Simulation summary

chalcopyrite CuBS₂ by r2SCAN → formation energy -0.45 eV per atom
LiCdCl3 (C2/m) by HSE06 → calculated band gap 5.18 eV